Simulation summary

We ran HSE06 ΔSCF on r²SCAN+rVV10 geometries on an N atom (in a molecule with no bond to the surface; bonded to 2 C and Hf; one of 4 alike) of intact adsorbed Hf(NEt2)4 on TMS-functionalized α-cristobalite SiO2(101) with 2.4 O-TMS and 2.4 OH per nm² (0.61 nm⁻² coverage) (remark: its lab check passed, but had no case like this; one of several forms of this termination) and found that its N 1s binding energy (referenced to the vacuum level of the adsorbate-free surface, calibrated to one measured line) is 401.85 eV.
We ran PBEsol ΔSCF on r²SCAN+rVV10 geometries on an N atom (in NH; bonded to H, and to N of the surface; accepting an H bond from N) of reacted atomic N (turned into NH (with H from the slab, on N)) on β-Si3N4 (0001) facet functionalized with NH2 at 6.0/nm² and NH at 6.0/nm² (0.67 nm⁻² coverage) (remark: its lab check passed, but had no case like this; other products may be lower; less sure, as electrons probably drifted into a level that the hole pulls down; about the mean of a spin-split line) and found that its N 1s binding energy (referenced to the vacuum level of the adsorbate-free surface, calibrated to one measured line) is 402.47 eV and its N 1s relative binding energy (substrate line set to zero) is 1.92 eV.
When an N atom (in C8H19N2OW; bonded to C and W, and to Hf of the surface) of the adsorbed product of the step O-W(NtBu)2(NMe2)* + H2O → O-W(NtBu)2(OH)* + HNMe2 (earlier: W(NtBu)2(NMe2)2 binds at O-H and loses NMe2 as HNMe2) on hydroxylated (-111) surface of monoclinic HfO2 with 2.3 terminal and 2.3 bridging OH groups per nm² (0.76 nm⁻² coverage) is calculated with HSE06 ΔSCF on r²SCAN+rVV10 geometries (remark: its lab check passed, but had no case like this; the product may have lower forms), the N 1s binding energy (referenced to the vacuum level of the adsorbate-free surface, calibrated to one measured line) is 402.37 eV.
When a surface N atom (bonded to 5 Ti, and to Al of the adsorbate; 0.1 Å below the adsorbate-free surface's top heavy atom) beside the adsorbed product of the step AlMe2* → AlMe* + Me* (earlier: AlMe3 monomer dissociates at its bond to Me) on bare TiN (100) substrate (0.86 nm⁻² coverage) is calculated with PBEsol ΔSCF on r²SCAN+rVV10 geometries (remark: its lab check passed, but had no case like this; the program warned about the relaxation's electronic state; the product may have lower forms), the N 1s core-level binding energy (CLBE, Fermi-level reference, aligned to one measured peak) is 397.34 eV and the N 1s relative binding energy (substrate line set to zero) is -0.09 eV.
We ran r²SCAN ΔSCF on r²SCAN+rVV10 geometries on an N atom (bonded to 3 C, and to Ge of the surface) of intact adsorbed NMe3 on bare Ge(100) slab with p(2×2) dimer buckling (0.78 nm⁻² coverage) and found that its N 1s binding energy (referenced to the vacuum level of the adsorbate-free surface, calibrated to one measured line) is 405.61 eV.